Compound	Space group	System	Theory	Remark	Hole effective mass (harmonic mean over directions) [m₀]
MoSSe	Pnnm, #58	2D sheet, N = 2 layers	LDA	-	1.410
Li8TeSe3O16	P2, #3	-	SOGGA	doubtful	3.196